Compound; Space group; System; Theory; Remark; Result; measured
Ag₂MgO₄Sn; C2/m; -; r2SCAN; -; formation energy from the elements -1.5 eV per atom; -
MgNiO₆Pt₂; R3; temperature: 300; Boltzmann equation in r²SCAN+U; without scattering by spins; "average lattice thermal conductivity at 300 K (r2SCAN+U) 37.8 W/(m·K); minimum over directions of the lattice thermal conductivity κ_l at 300 K from Boltzmann transport using r2SCAN with a Hubbard U correction 36.19 W/(m·K); ratio of maximum to minimum directional lattice thermal conductivity at 300 K from the Boltzmann transport equation with r2SCAN+U 1.13"; -
C₃ISr; P2₁/m; -; r2SCAN; -; V/N 19 Å3/atom; -
As₂NiO₆; P-31m; temperature: 300; Boltzmann equation in PET-OMat, on a structure that the potential relaxed and DFT didn't; -; "average lattice thermal conductivity at 300 K from the Boltzmann transport equation with a machine-learned potential 16.31 W/(m·K); lattice contribution to the thermal conductivity at 300 K, maximum over all directions (Boltzmann transport, machine-learnt potential) 18.95 W/(m·K); lowest directional lattice thermal conductivity at 300 K from the Boltzmann transport equation with a machine-learning interatomic potential 11.03 W/(m·K); max-to-min anisotropy ratio of the phonon thermal conductivity at 300 K from BTE calculations with a machine-learned force field 1.72; directionally averaged lattice thermal conductivity κ_L of the isotopically pure crystal at 300 K from the phonon BTE with an ML potential 16.45 W/(m·K); average phonon linewidth as a percentage of frequency at 300 K from a BTE calculation with a machine learning potential (MLP) 1.05 %"; -
ScTi2N2; P-3m1; -; r²SCAN+D4; -; net spin moment 0.0 μB/atom; -
ZnSnP2; Pna21; -; HSE06; -; "theoretical direct gap E_g^dir 1.72 eV; calculated density 4.48 g/cm³; energy relative to the most stable decomposition products 9 meV atom⁻¹"; ZnSnP2 (chalcopyrite, I-42d): band gap 1.45 eV (300 K, direct, undoped), density 4.527 g/cm³ (X-ray)
cubic iron disulphide (100) surface; -; without spin polarization; r2SCAN; -; surface energy σ 1.2 J m⁻²; -
CoNi4Zn2Si8; I4/mmm; spin-orbit: if heavy; r²SCAN with the coupling to phonons; -; r2SCAN electronic specific heat coefficient γ, including any spin-orbit correction 12.72 mJ/(mol K²); -
Be₃MgSe₄ (110) surface; P-43m; -; r²SCAN+rVV10; -; surface energy σ 0.6 J m⁻²; -
PbHfSe3; Pnma; temperature: 600, bands: hse06, carriers: electrons, doping: 19; phonons at Γ and the response to a field (r²SCAN+rVV10); -; "ε_s (AMSET input) 24.3; effective phonon energy for polar optical scattering 18 meV"; -
Nb₄O₅Ti; P4/m; -; r²SCAN+U; -; net spin moment 0.0 μB/atom; -
AsSbSeTe₂ (0001) surface; R3m; -; r²SCAN+rVV10; -; surface energy σ 0.2 J m⁻²; -